* MoTe2, 2D sheet, -1% in-plane biaxial strain: LDA (remark: without LO-TO splitting) top optical phonon 297 cm⁻¹
* WSeTe (space group P63mc): PBE+D3(BJ) (remark: without LO-TO splitting) top optical phonon 280 cm⁻¹